DFT results

Bi₂Sb₂Se₃Te₃ [R3m, No. 160], under uniaxial strain of -1% in the [11̄00] direction
functional: PBE+D3
remark: doubtful: the gap is so narrow that the bands may be inverted
electron effective mass: 0.17 electron masses